{"formula": "rhombohedral FePd3Al4", "sg": "R3", "xc": "r2SCAN meta-GGA", "mean atomic volume [Å^3/atom]": 14}
{"formula": "monoclinic YFeCuGe2", "sg": "P21/m", "case": "(012)-oriented surface", "xc": "DFT (PBEsol)", "surface energy γ [J/m2]": 1.5}
{"formula": "monoclinic Nb5Si2", "sg": "C2/m", "xc": "r2SCAN meta-GGA", "mass per unit volume [g/cm³]": 7.43, "E_compound − E_competing phases [meV atom⁻¹]": 49, "cohesive energy Ec [eV per atom]": 6.44, "electronic DOS g(EF) [per eV per atom]": 0.66}
{"formula": "monoclinic Sr2LaScO5", "sg": "P21", "xc": "r2SCAN meta-GGA", "magnetic moment per atom [μB/atom]": 0.0}